Within MACE-MPA-0+D3(BJ) (machine-learned potential), K2SeCl2Br4 (space group No. 87) is found to have an atomic volume of 30.5 A^3/atom.
VGaSe4 (space group No. 30) was studied in PBEsol, where its atomic volume equals 20.2 A^3/atom.